Calculations on Ir3Pd13Sb16 [P2/m] with DFT-r2SCAN yield a bulk modulus B of 123 GPa. With DFT-HSE06, we obtain for Ca4TiN4 [P-1, #2] a calculated electronic band gap of 2.5 eV. Calculations on the (0001) facet of Ta3Ge2C2 [P6_3/mmc, #194] with DFT-r2SCAN yield a work function Φ of 5.5 eV. Calculations on La4C9 [R3c, #161] with DFT-HSE06 yield a calculated minimum direct band gap of 1.05 eV.